Relaxed structures from a DFT study of Al substituting for Mo at the coincidence interface of tetragonal MoSi2(110) with TiN(001)

They can include metastable forms and reference structures, such as a clean host or a free molecule. Learned potentials proposed many of the starting structures, and made any amorphous part.

A periodic cell (AlMo35N48Si72Ti48), relaxed in r2SCAN with the first 42 atoms held:
204
Lattice="9.0347 0 0 -2.2909 11.755 0 0 0 22.8702" pbc="T T T"
N 0.234 2.967 19.016
N 0.354 5.9 19.038
N 3.402 5.889 19.049
N 6.381 5.885 19.012
N 0.542 8.801 19.038
N 3.549 8.817 19.012
N 6.528 8.812 19.049
N 0.661 11.735 19.016
Ti 1.741 4.432 19.087
Ti 7.868 4.49 19.138
Ti 1.939 7.335 19.089
Ti -1.043 7.367 19.089
Ti 2.062 10.212 19.138
Ti -0.845 10.27 19.087
N 3.169 2.986 19.243
N 6.285 2.974 19.232
Ti 4.832 4.366 19.161
Ti 5.098 10.336 19.161
N -2.274 11.716 19.243
N 3.646 11.728 19.232
Ti 4.453 1.367 19.298
Ti 7.768 1.58 19.298
Ti 4.965 7.351 19.362
Ti 1.593 1.473 19.489
Mo 2.753 3.388 21.63
Mo -1.858 11.313 21.63
Si 2.808 0.728 21.701
Si 0.378 2.219 21.701
Mo 7.155 3.436 21.716
Si 0.463 4.779 21.66
Si 2.681 6.054 21.713
Si 7.207 6.079 21.724
Si 2.723 8.623 21.724
Si 7.25 8.648 21.713
Si 0.433 9.923 21.66
Mo 2.775 11.266 21.716
Si 7.232 0.849 21.844
Si 4.989 2.098 21.844
Si 4.942 4.861 21.774
Si 4.988 9.841 21.774
Mo 0.448 7.351 21.876
Mo 4.965 7.351 21.97
Si 1.571 0.192 1.061
Si 6.094 0.173 1.12
Mo 3.828 1.49 1.097
Mo 8.37 1.518 1.096
Si 1.594 2.814 1.063
Si 6.105 2.833 1.121
Si -0.705 4.125 1.07
Si 3.804 4.102 1.073
Mo 1.565 5.392 1.13
Si -0.687 6.73 1.118
Si 1.559 8.032 1.115
Mo -0.691 9.37 1.127
Si 1.577 10.634 1.072
Si 6.106 10.659 1.068
Mo 6.09 5.392 1.161
Si 3.808 6.731 1.163
Si 6.101 8.032 1.16
Mo 3.82 9.369 1.158
Si 2.71 0.881 3.372
Si 7.239 0.889 3.371
Si 0.437 2.182 3.372
Si 4.943 2.173 3.373
Mo 2.696 3.479 3.373
Mo 7.219 3.477 3.38
Si 0.441 4.796 3.357
Si 4.958 4.8 3.374
Si 2.668 6.088 3.376
Si 7.193 6.096 3.383
Mo 0.426 7.406 3.39
Mo 4.947 7.407 3.399
Si 2.692 8.719 3.379
Si 7.221 8.726 3.382
Si 0.411 10.016 3.367
Si 4.935 10.017 3.365
Mo -1.838 11.336 3.368
Mo 2.668 11.339 3.376
Si 1.557 0.248 5.628
Si 6.077 0.246 5.613
Mo 3.809 1.571 5.648
Mo 8.35 1.554 5.639
Si 1.566 2.867 5.639
Si 6.087 2.871 5.632
Si -0.718 4.159 5.618
Si 3.802 4.157 5.631
Mo 1.551 5.461 5.643
Mo 6.075 5.47 5.65
Si -0.705 6.784 5.638
Si 3.826 6.791 5.621
Si 6.059 8.082 5.645
Mo 3.804 9.4 5.623
Si 1.548 10.704 5.62
Si 6.077 10.71 5.618
Si 1.528 8.078 5.652
Mo -0.717 9.399 5.654
Si 2.683 6.147 7.82
Si 4.921 10.059 7.845
Si 2.702 0.924 7.922
Si 7.229 0.948 7.876
Si 0.415 2.243 7.946
Si 4.922 2.215 7.89
Mo 7.205 3.513 7.882
Si 4.928 4.848 7.905
Si 0.392 4.857 7.863
Si 7.195 6.161 7.949
Mo 4.908 7.45 7.885
Mo 0.435 7.473 7.886
Si 2.664 8.776 7.871
Si 0.381 10.07 7.91
Mo -1.853 11.392 7.913
Mo 2.651 11.404 7.855
Mo 2.668 3.53 7.952
Si 7.215 8.762 7.956
Si 6.1 0.231 10.016
Si 6.037 2.949 10.032
Mo 6.044 5.509 10.043
Al 1.435 5.622 10.047
Mo 3.769 9.458 9.975
Si 5.997 8.165 10.119
Si 1.439 8.291 10.126
Si 1.585 10.739 10.079
Si 6.004 10.767 10.083
Si 1.501 0.349 10.166
Mo 3.891 1.53 10.186
Mo 8.268 1.616 10.214
Si 1.625 2.782 10.25
Si 3.807 4.132 10.23
Si -0.806 4.251 10.151
Si 3.844 6.971 10.175
Mo -0.762 9.532 10.232
Si -1.004 7.039 10.88
Ti 3.427 5.736 12.338
Ti 0.625 11.68 12.445
N 4.546 1.394 12.626
N 7.689 1.47 12.618
Ti -2.221 11.735 12.563
Ti 0.252 2.922 12.67
Ti 3.157 2.907 12.69
Ti 6.338 2.971 12.661
N -1.081 7.258 12.749
Ti 3.516 8.624 12.734
N -0.878 10.158 12.679
Ti 3.579 11.583 12.672
N 7.837 4.367 12.823
Ti 0.466 5.819 12.841
Ti 6.333 5.834 12.844
N 2.007 7.25 12.829
Ti 0.605 8.786 12.795
Ti 6.539 8.839 12.77
N 2.089 10.206 12.785
N 5.159 10.268 12.798
N 1.607 1.42 12.861
N 4.803 4.336 12.898
N 1.804 4.395 12.866
N 4.963 7.28 12.858
Ti 1.6 1.421 14.842
Ti 4.611 1.433 14.832
Ti 7.628 1.425 14.826
N 0.197 2.893 14.847
N 0.543 8.775 14.839
N 3.551 8.791 14.841
N 6.557 8.793 14.839
Ti 2.141 10.267 14.85
N 0.712 11.72 14.837
N 3.727 11.735 14.838
N 6.744 11.724 14.832
N 3.199 2.886 14.874
N 6.208 2.884 14.853
Ti 7.794 4.348 14.882
Ti 1.809 4.37 14.912
Ti 4.79 4.366 14.901
N 0.371 5.842 14.874
N 3.388 5.827 14.908
N 6.383 5.833 14.877
Ti -1.059 7.307 14.859
Ti 1.986 7.289 14.902
Ti 4.956 7.303 14.879
Ti -0.885 10.27 14.889
Ti 5.129 10.276 14.86
Ti 0 0.003 17.026
Ti 3.018 0.023 17.016
Ti 6.012 0.001 17.015
N 1.595 1.451 17.021
Ti 0.169 2.881 17.009
Ti 3.194 2.904 17.036
N 1.795 4.389 17.031
N 7.808 4.381 17.036
Ti 0.373 5.864 16.966
Ti 3.425 5.881 17.043
Ti 6.375 5.872 16.99
N -1.054 7.344 16.995
N 1.964 7.328 17.014
N 4.967 7.334 17.03
Ti 0.536 8.814 16.954
Ti 3.567 8.789 16.998
Ti 6.519 8.793 16.991
N -0.887 10.276 16.998
N 2.125 10.28 17.017
N 5.143 10.29 17.038
N 7.619 1.447 17.053
N 4.606 1.455 17.059
Ti 6.209 2.889 17.055
N 4.795 4.37 17.067

A periodic cell (AlMo35N48Si72Ti48), relaxed in r2SCAN with the first 42 atoms held:
204
Lattice="9.0347 0 0 -2.2909 11.755 0 0 0 22.8702" pbc="T T T"
N 0.234 2.967 19.016
N 0.354 5.9 19.038
N 3.402 5.889 19.049
N 6.381 5.885 19.012
N 0.542 8.801 19.038
N 3.549 8.817 19.012
N 6.528 8.812 19.049
N 0.661 11.735 19.016
Ti 1.741 4.432 19.087
Ti 7.868 4.49 19.138
Ti 1.939 7.335 19.089
Ti -1.043 7.367 19.089
Ti 2.062 10.212 19.138
Ti -0.845 10.27 19.087
N 3.169 2.986 19.243
N 6.285 2.974 19.232
Ti 4.832 4.366 19.161
Ti 5.098 10.336 19.161
N -2.274 11.716 19.243
N 3.646 11.728 19.232
Ti 4.453 1.367 19.298
Ti 7.768 1.58 19.298
Ti 4.965 7.351 19.362
Ti 1.593 1.473 19.489
Mo 2.753 3.388 21.63
Mo -1.858 11.313 21.63
Si 2.808 0.728 21.701
Si 0.378 2.219 21.701
Mo 7.155 3.436 21.716
Si 0.463 4.779 21.66
Si 2.681 6.054 21.713
Si 7.207 6.079 21.724
Si 2.723 8.623 21.724
Si 7.25 8.648 21.713
Si 0.433 9.923 21.66
Mo 2.775 11.266 21.716
Si 7.232 0.849 21.844
Si 4.989 2.098 21.844
Si 4.942 4.861 21.774
Si 4.988 9.841 21.774
Mo 0.448 7.351 21.876
Mo 4.965 7.351 21.97
Si 6.107 0.145 1.118
Si 1.583 0.166 1.059
Mo 3.841 1.461 1.097
Mo 8.383 1.49 1.096
Si 1.607 2.787 1.056
Si 6.118 2.807 1.116
Si -0.69 4.1 1.067
Si 3.816 4.075 1.065
Mo 1.579 5.365 1.128
Si -0.672 6.704 1.113
Si 1.574 8.006 1.113
Mo -0.679 9.344 1.131
Si 1.591 10.607 1.069
Si 6.118 10.633 1.068
Mo 6.103 5.366 1.157
Si 3.821 6.705 1.161
Si 6.114 8.005 1.16
Mo 3.833 9.342 1.16
Si 2.736 0.827 3.368
Si 7.261 0.838 3.367
Si 0.459 2.132 3.363
Si 4.968 2.119 3.364
Mo 2.719 3.429 3.364
Mo 7.242 3.429 3.374
Si 0.469 4.747 3.359
Si 4.98 4.749 3.355
Si 2.696 6.039 3.375
Si 7.22 6.047 3.367
Mo 0.455 7.356 3.388
Mo 4.971 7.356 3.402
Si 2.721 8.667 3.378
Si 7.244 8.678 3.38
Si 0.436 9.967 3.365
Si 4.96 9.963 3.368
Mo -1.818 11.289 3.371
Mo 2.697 11.282 3.379
Si 1.593 0.175 5.623
Si 6.11 0.167 5.618
Mo 3.851 1.486 5.631
Mo 8.374 1.493 5.642
Si 1.605 2.788 5.623
Si 6.117 2.792 5.609
Si -0.67 4.089 5.608
Si 3.824 4.076 5.601
Mo 1.591 5.395 5.645
Mo 6.107 5.397 5.63
Si -0.651 6.724 5.614
Si 3.851 6.71 5.641
Si 1.573 8.006 5.639
Si 6.092 8.009 5.648
Mo -0.679 9.324 5.645
Mo 3.846 9.31 5.647
Si 1.583 10.628 5.621
Si 6.113 10.638 5.625
Si 4.955 4.735 7.788
Si 7.26 6.068 7.799
Si 2.752 0.827 7.916
Si 7.272 0.847 7.875
Si 0.466 2.131 7.917
Si 4.975 2.119 7.895
Mo 2.728 3.418 7.898
Mo 7.239 3.452 7.883
Si 0.482 4.753 7.887
Si 2.703 6.051 7.947
Mo 4.995 7.325 7.943
Mo 0.451 7.366 7.894
Si 2.706 8.68 7.894
Si 0.431 9.977 7.907
Si 4.966 9.97 7.865
Mo -1.8 11.298 7.897
Mo 2.688 11.309 7.859
Si 7.249 8.685 7.955
Si 6.147 0.138 10.017
Al 6.061 5.463 9.974
Mo 3.819 9.368 9.99
Mo 8.341 1.47 10.144
Si 6.133 2.812 10.088
Si -0.608 4.037 10.067
Si 3.822 4.061 10.111
Mo 1.57 5.362 10.106
Si 1.618 10.616 10.111
Si 6.081 10.659 10.092
Si 1.566 0.229 10.176
Mo 3.925 1.469 10.188
Si 1.666 2.728 10.188
Si -0.571 6.765 10.208
Si 1.552 8.052 10.19
Si 6.056 8.116 10.201
Mo -0.68 9.365 10.165
Si 3.705 6.866 10.251
Ti 0.249 3.009 12.444
Ti 0.622 11.693 12.467
Ti 0.048 0.016 12.636
N 4.538 1.432 12.619
N 7.688 1.507 12.637
Ti 3.142 2.93 12.688
Ti 6.316 2.993 12.744
Ti 3.383 5.848 12.734
Ti 6.526 8.822 12.733
N -0.9 10.202 12.736
Ti 3.58 11.627 12.652
N 1.584 1.475 12.839
N 4.818 4.4 12.807
N 7.805 4.426 12.811
N 1.777 4.466 12.791
Ti 0.34 5.884 12.829
N 1.957 7.34 12.841
Ti 3.508 8.719 12.763
Ti 0.537 8.797 12.837
N 2.075 10.246 12.805
N 5.14 10.311 12.826
Ti 6.369 5.927 12.855
N -1.094 7.331 12.856
N 4.956 7.342 12.885
N 2.99 0.002 14.834
N 6.011 0.014 14.843
N 9.027 0.006 14.843
Ti 1.592 1.475 14.815
Ti 4.591 1.453 14.832
Ti 7.62 1.459 14.827
N 0.184 2.933 14.845
N 3.19 2.929 14.841
N 6.2 2.918 14.865
Ti 1.776 4.393 14.895
Ti 4.781 4.377 14.887
Ti 7.802 4.381 14.884
N 0.354 5.874 14.867
N 3.373 5.861 14.867
N 6.378 5.865 14.876
Ti 1.954 7.337 14.913
Ti -1.07 7.35 14.909
Ti 4.957 7.351 14.878
N 0.526 8.817 14.866
N 3.54 8.827 14.855
N 6.546 8.829 14.86
Ti -0.896 10.301 14.894
Ti 2.138 10.314 14.865
Ti 5.121 10.308 14.866
Ti 3.004 0.04 17.016
Ti 6.007 0.022 17.033
Ti 9.029 0.023 17.014
N 1.589 1.469 17.015
Ti 0.168 2.892 17.021
Ti 3.191 2.924 17.004
Ti 6.211 2.912 17.016
N 1.784 4.401 17.017
N 7.804 4.396 17.034
Ti 0.365 5.872 16.968
Ti 3.411 5.894 17.021
Ti 6.358 5.882 16.995
N 1.956 7.343 17.02
N -1.064 7.356 17.019
N 4.962 7.351 17.03
Ti 0.533 8.83 16.966
Ti 3.562 8.807 17.002
Ti 6.516 8.812 17.021
N -0.894 10.295 17.009
N 2.12 10.3 17.024
N 5.135 10.307 17.048
N 4.598 1.472 17.058
N 7.616 1.464 17.064
N 4.79 4.386 17.053

A periodic cell (AlMo35N48Si72Ti48), relaxed in r2SCAN with the first 42 atoms held:
204
Lattice="9.0347 0 0 -2.2909 11.755 0 0 0 22.8702" pbc="T T T"
N 0.234 2.967 19.016
N 0.354 5.9 19.038
N 3.402 5.889 19.049
N 6.381 5.885 19.012
N 0.542 8.801 19.038
N 3.549 8.817 19.012
N 6.528 8.812 19.049
N 0.661 11.735 19.016
Ti 1.741 4.432 19.087
Ti 7.868 4.49 19.138
Ti 1.939 7.335 19.089
Ti -1.043 7.367 19.089
Ti 2.062 10.212 19.138
Ti -0.845 10.27 19.087
N 3.169 2.986 19.243
N 6.285 2.974 19.232
Ti 4.832 4.366 19.161
Ti 5.098 10.336 19.161
N -2.274 11.716 19.243
N 3.646 11.728 19.232
Ti 4.453 1.367 19.298
Ti 7.768 1.58 19.298
Ti 4.965 7.351 19.362
Ti 1.593 1.473 19.489
Mo 2.753 3.388 21.63
Mo -1.858 11.313 21.63
Si 2.808 0.728 21.701
Si 0.378 2.219 21.701
Mo 7.155 3.436 21.716
Si 0.463 4.779 21.66
Si 2.681 6.054 21.713
Si 7.207 6.079 21.724
Si 2.723 8.623 21.724
Si 7.25 8.648 21.713
Si 0.433 9.923 21.66
Mo 2.775 11.266 21.716
Si 7.232 0.849 21.844
Si 4.989 2.098 21.844
Si 4.942 4.861 21.774
Si 4.988 9.841 21.774
Mo 0.448 7.351 21.876
Mo 4.965 7.351 21.97
Si 1.562 0.175 1.056
Si 6.087 0.156 1.118
Mo 3.82 1.474 1.089
Mo 8.363 1.502 1.092
Si 1.586 2.799 1.06
Si 6.099 2.819 1.116
Si -0.71 4.111 1.07
Si 3.797 4.088 1.069
Mo 1.558 5.376 1.127
Si -0.693 6.714 1.117
Si 1.552 8.015 1.118
Mo -0.7 9.353 1.125
Si 1.569 10.617 1.071
Si 6.096 10.641 1.068
Mo 6.083 5.377 1.158
Si 3.8 6.716 1.162
Si 6.092 8.015 1.165
Mo 3.81 9.351 1.155
Si 2.694 0.846 3.351
Si 7.222 0.856 3.364
Si 4.931 2.142 3.353
Si 0.419 2.151 3.365
Mo 2.682 3.447 3.36
Mo 7.207 3.446 3.369
Si 0.429 4.767 3.364
Si 4.943 4.772 3.367
Si 2.656 6.058 3.383
Si 7.18 6.066 3.384
Mo 0.413 7.375 3.39
Mo 4.929 7.378 3.401
Si 2.679 8.687 3.382
Si 7.205 8.694 3.385
Si 0.396 9.982 3.365
Si 4.917 9.983 3.368
Mo -1.858 11.304 3.359
Mo 2.654 11.305 3.368
Si 1.53 0.195 5.601
Si 6.057 0.199 5.613
Mo 3.794 1.513 5.609
Mo 8.323 1.506 5.626
Si 1.541 2.821 5.615
Si 6.07 2.829 5.602
Si -0.736 4.12 5.622
Si 3.779 4.117 5.613
Mo 1.532 5.416 5.648
Mo 6.052 5.42 5.631
Si -0.721 6.742 5.644
Si 3.798 6.743 5.649
Si 1.508 8.031 5.647
Mo -0.741 9.357 5.641
Mo 3.773 9.36 5.637
Si 1.523 10.653 5.618
Si 6.052 10.662 5.617
Si 6.034 8.035 5.653
Si 2.663 0.865 7.801
Si 4.903 2.177 7.797
Si 7.194 0.874 7.888
Si 0.367 2.182 7.91
Mo 7.156 3.447 7.869
Mo 2.636 3.456 7.895
Si 0.376 4.8 7.902
Si 4.888 4.808 7.881
Si 2.621 6.091 7.937
Si 7.146 6.091 7.917
Mo 0.374 7.408 7.892
Mo 4.906 7.395 7.884
Si 2.643 8.699 7.897
Si 0.377 10.005 7.931
Si 4.91 9.989 7.858
Mo -1.861 11.347 7.903
Mo 2.623 11.343 7.867
Si 7.184 8.712 7.952
Si 5.998 2.886 10.04
Mo 5.998 5.413 10.032
Mo 3.793 9.361 9.994
Si 6.103 0.118 10.064
Al 3.812 1.497 10.072
Si 1.495 2.861 10.134
Si 3.705 4.195 10.144
Si 8.211 4.195 10.136
Mo 1.442 5.437 10.096
Si 6.016 10.653 10.081
Si 1.388 0.28 10.173
Mo 8.228 1.552 10.214
Si -0.753 6.776 10.23
Si 3.731 6.833 10.19
Si 1.484 8.034 10.195
Si 6.05 7.992 10.201
Mo -0.732 9.436 10.184
Si 1.616 10.577 10.15
Ti 0.652 11.659 12.313
Ti 0.301 2.997 12.514
N 7.722 1.508 12.63
Ti 3.446 5.8 12.567
Ti 0.082 0.013 12.659
N 4.623 1.439 12.73
Ti 3.196 2.896 12.694
Ti 6.346 3.009 12.689
Ti 6.452 5.939 12.737
Ti 3.537 8.69 12.702
N -0.846 10.207 12.698
Ti 3.634 11.633 12.709
N 1.642 1.441 12.826
N 1.835 4.446 12.791
N 7.882 4.43 12.81
Ti 0.404 5.894 12.813
N -1.044 7.322 12.83
N 2.011 7.331 12.845
Ti 0.576 8.8 12.834
Ti 6.566 8.838 12.763
N 2.109 10.249 12.838
N 5.182 10.299 12.816
N 4.842 4.364 12.882
N 4.99 7.333 12.884
Ti 1.631 1.463 14.811
Ti 4.627 1.457 14.821
Ti 7.658 1.462 14.825
N 0.222 2.927 14.83
N -2.269 11.754 14.837
N 6.04 0.006 14.863
N 3.222 2.926 14.867
N 6.233 2.914 14.86
Ti 1.813 4.394 14.884
Ti 4.828 4.394 14.864
Ti 7.819 4.373 14.869
N 0.393 5.87 14.858
N 3.402 5.853 14.862
N 6.409 5.859 14.856
Ti -1.046 7.337 14.904
Ti 2.007 7.334 14.908
Ti 4.986 7.332 14.861
N 0.556 8.808 14.863
N 3.569 8.821 14.85
N 6.577 8.823 14.852
Ti -0.857 10.307 14.897
Ti 2.151 10.301 14.867
Ti 5.134 10.288 14.862
N 0.729 11.751 14.878
Ti 0.013 0.023 17.001
Ti 3.023 0.042 17.025
Ti 6.021 0.024 17.03
N 1.605 1.469 17.014
Ti 0.183 2.893 17.016
Ti 3.202 2.917 17.013
Ti 6.224 2.91 17.046
N 1.801 4.399 17.016
N 7.819 4.395 17.026
Ti 0.38 5.872 16.964
Ti 3.432 5.891 17.035
Ti 6.38 5.882 17.011
N 1.972 7.338 17.015
N 4.974 7.345 17.022
N -1.05 7.352 17.014
Ti 0.544 8.823 16.96
Ti 3.573 8.8 17.012
Ti 6.527 8.803 17.005
N -0.879 10.291 17.007
N 2.134 10.294 17.03
N 5.149 10.305 17.046
N 4.615 1.472 17.081
N 7.633 1.463 17.056
N 4.805 4.386 17.056

A periodic cell (AlMo35N48Si72Ti48), relaxed in r2SCAN with the first 42 atoms held:
204
Lattice="9.0347 0 0 -2.2909 11.755 0 0 0 22.8702" pbc="T T T"
N 0.234 2.967 19.016
N 0.354 5.9 19.038
N 3.402 5.889 19.049
N 6.381 5.885 19.012
N 0.542 8.801 19.038
N 3.549 8.817 19.012
N 6.528 8.812 19.049
N 0.661 11.735 19.016
Ti 1.741 4.432 19.087
Ti 7.868 4.49 19.138
Ti 1.939 7.335 19.089
Ti -1.043 7.367 19.089
Ti 2.062 10.212 19.138
Ti -0.845 10.27 19.087
N 3.169 2.986 19.243
N 6.285 2.974 19.232
Ti 4.832 4.366 19.161
Ti 5.098 10.336 19.161
N -2.274 11.716 19.243
N 3.646 11.728 19.232
Ti 4.453 1.367 19.298
Ti 7.768 1.58 19.298
Ti 4.965 7.351 19.362
Ti 1.593 1.473 19.489
Mo 2.753 3.388 21.63
Mo -1.858 11.313 21.63
Si 2.808 0.728 21.701
Si 0.378 2.219 21.701
Mo 7.155 3.436 21.716
Si 0.463 4.779 21.66
Si 2.681 6.054 21.713
Si 7.207 6.079 21.724
Si 2.723 8.623 21.724
Si 7.25 8.648 21.713
Si 0.433 9.923 21.66
Mo 2.775 11.266 21.716
Si 7.232 0.849 21.844
Si 4.989 2.098 21.844
Si 4.942 4.861 21.774
Si 4.988 9.841 21.774
Mo 0.448 7.351 21.876
Mo 4.965 7.351 21.97
Si 6.105 0.142 1.118
Si 1.582 0.163 1.058
Mo 3.84 1.458 1.097
Mo 8.38 1.489 1.097
Si 1.604 2.784 1.058
Si 6.116 2.805 1.118
Si -0.694 4.098 1.069
Si 3.814 4.071 1.065
Mo 1.576 5.362 1.127
Si -0.675 6.699 1.111
Si 1.571 8.003 1.111
Mo -0.681 9.34 1.127
Si 1.589 10.604 1.069
Si 6.116 10.631 1.065
Mo 6.101 5.361 1.154
Si 3.82 6.701 1.157
Si 6.11 8.001 1.157
Mo 3.829 9.341 1.154
Si 2.733 0.819 3.367
Si 7.26 0.835 3.367
Si 0.453 2.128 3.367
Si 4.961 2.112 3.367
Mo 2.713 3.421 3.363
Mo 7.232 3.43 3.383
Si 0.464 4.742 3.363
Si 4.968 4.745 3.355
Si 2.689 6.03 3.376
Si 7.216 6.046 3.364
Mo 0.448 7.351 3.38
Mo 4.965 7.351 3.391
Si 2.713 8.656 3.364
Si 7.241 8.672 3.376
Si 0.431 9.96 3.363
Si 4.962 9.957 3.355
Mo -1.818 11.281 3.363
Mo 2.698 11.272 3.383
Si 1.587 0.17 5.623
Si 6.11 0.169 5.617
Mo 3.843 1.475 5.632
Mo 8.377 1.472 5.632
Si 1.599 2.777 5.623
Si 6.11 2.779 5.617
Si -0.672 4.077 5.615
Si 3.826 4.074 5.608
Mo 1.583 5.386 5.638
Mo 6.098 5.391 5.62
Si -0.673 6.706 5.617
Si 3.85 6.707 5.635
Si 1.567 7.996 5.617
Si 6.079 7.995 5.635
Mo -0.688 9.316 5.638
Mo 3.831 9.311 5.62
Si 1.567 10.625 5.615
Si 6.104 10.628 5.608
Si 4.979 4.689 7.828
Si 7.275 6.01 7.85
Si 2.654 8.693 7.85
Si 4.951 10.014 7.828
Si 2.739 0.823 7.927
Si 7.265 0.846 7.893
Si 0.447 2.124 7.927
Si 4.955 2.101 7.893
Mo 2.712 3.413 7.904
Mo 7.244 3.41 7.855
Si 0.471 4.734 7.912
Mo 0.447 7.351 7.883
Si 0.424 9.968 7.912
Mo -1.818 11.289 7.904
Mo 2.685 11.293 7.855
Si 2.653 6.014 7.95
Si 7.276 8.689 7.95
Al 4.965 7.351 8.065
Mo 6.08 5.464 9.904
Mo 3.85 9.239 9.904
Si 6.148 0.063 10.035
Si 6.072 2.885 10.035
Si 3.855 4.121 10.102
Si -0.751 4.157 10.114
Si 1.646 10.546 10.113
Si 6.074 10.581 10.102
Si 1.536 0.23 10.181
Mo 3.925 1.446 10.204
Mo 8.295 1.502 10.205
Si 1.65 2.718 10.181
Mo 1.564 5.338 10.15
Si -0.663 6.725 10.207
Si 1.558 7.977 10.207
Mo -0.67 9.364 10.151
Si 3.795 6.73 10.376
Si 6.133 7.972 10.376
Ti 0.269 3.016 12.431
Ti 0.627 11.685 12.431
Ti 0.049 0.018 12.632
N 4.531 1.43 12.601
N 7.69 1.516 12.601
Ti 3.137 2.928 12.632
Ti 6.332 3.043 12.684
Ti 6.403 5.981 12.731
Ti 3.528 8.721 12.73
Ti 3.598 11.659 12.684
N 1.593 1.473 12.839
N 4.786 4.381 12.828
N 7.832 4.441 12.816
N 1.785 4.481 12.777
Ti 3.359 5.829 12.777
Ti 0.349 5.9 12.834
Ti 0.546 8.802 12.834
Ti 6.571 8.872 12.777
N -0.889 10.221 12.776
N 2.099 10.261 12.816
N 5.145 10.32 12.828
N -1.072 7.343 12.859
N 1.967 7.359 12.859
N 4.965 7.351 12.904
N 2.999 0.01 14.841
N 6.017 0.026 14.839
N 9.029 0.013 14.841
Ti 1.593 1.473 14.811
Ti 4.589 1.466 14.814
Ti 7.632 1.48 14.814
N 0.187 2.937 14.841
N 3.192 2.934 14.841
N 6.204 2.921 14.839
Ti 1.768 4.383 14.905
Ti 4.81 4.394 14.878
Ti 7.789 4.385 14.87
N 0.363 5.88 14.871
N 3.376 5.865 14.879
N 6.381 5.869 14.852
Ti -1.077 7.341 14.918
Ti 1.973 7.361 14.918
Ti 4.965 7.351 14.879
N 0.532 8.822 14.871
N 3.549 8.833 14.852
N 6.554 8.836 14.879
Ti -0.872 10.319 14.905
Ti 2.141 10.317 14.87
Ti 5.12 10.308 14.878
Ti -0.004 0.023 17.019
Ti 3.011 0.047 17.019
Ti 6.01 0.028 17.019
N 1.593 1.473 17.014
Ti 0.175 2.9 17.02
Ti 3.191 2.923 17.019
Ti 6.212 2.919 17.019
N 1.786 4.402 17.016
N 7.807 4.399 17.028
Ti 0.361 5.869 16.968
Ti 3.414 5.889 17.018
Ti 6.363 5.887 17.008
N 1.957 7.344 17.023
N -1.061 7.358 17.023
N 4.965 7.351 17.03
Ti 0.535 8.832 16.968
Ti 3.568 8.815 17.008
Ti 6.516 8.812 17.018
N -0.891 10.3 17.016
N 2.123 10.303 17.028
N 4.602 1.478 17.052
N 7.619 1.469 17.051
N 4.793 4.388 17.053
N 5.137 10.314 17.053
